Calculations on Ti₃PtN in R3̄c, no. 167 with the RPA on formation and cohesion (on r²SCAN's orbitals) (remark: from hcp Ti) yield a formation energy by the RPA of -1.239 eV per atom.
With r2SCAN, we obtain for HgAu2SiSe2S2 in C2 an energy of formation of -0.2 eV per atom.
With r²SCAN+rVV10, we obtain for zinc-blende CdTe in F4̄3m, no. 216 (no spin) a shear modulus of 13.6 GPa and a Young's modulus of 36.9 GPa. In the lab, CdTe (F-43m) shows a shear modulus of 14.2 GPa and a Young's modulus of 35.9 GPa (ceramic, 298 K, hot pressed).
Calculations on Mg₅VO₆ in P2/m, no. 10 with r²SCAN+U yield an energy of formation of -2.9 eV per atom.
Calculations on In₄GeS₃ in I4/mmm, no. 139 with r2SCAN yield a volume of 22 Å³ per atom.
Calculations on AgCdInS₃ in Cc, no. 9 with r²SCAN+rVV10 yield a volume of 25 Å³ per atom.
With r2SCAN, we obtain for α-GaO(OH) in Pnma a shear modulus of 83 GPa and a Young's modulus of 207 GPa.
Calculations on C₁₂N₂Br₂F₈(010) surface in P2₁/c, no. 14 with r²SCAN+D4 yield a surface energy of 0.1 J/m².
Calculations on La16Ni8O33 in I-4 with r2SCAN yield a density of 7.06 g/cm³, an energy above competing phases of 11 meV/atom, a cohesive energy of 6.34 eV/atom and a states at Fermi level of 0.01 per eV per atom.
With r2SCAN, we obtain for Ti₂NbB₄ in Immm, no. 71 a shear modulus of 225 GPa and a Young's modulus of 519 GPa.
Calculations on stannite Cu2ZnSiTe4 in I-42m with HSE06 yield a computed least direct gap of 1.16 eV. Experiment gives Cu2ZnSiTe4 (I-42m) a band gap of 1.47 eV (stannite, 300 K, direct).
Calculations on Ti₂GaN in P6₃/mmc, no. 194 with PBEsol+DMFT at 600 K, paramagnetic yield a mass enhancement by DMFT of 1.17, an electronic heat capacity coefficient γ by DMFT, per formula unit of 5.1 mJ/(mol K²), an instantaneous local moment by DMFT of 1.535 μB, a lasting local moment by DMFT of 0.07 μB and a paramagnet's gap by DMFT of 0.0 eV.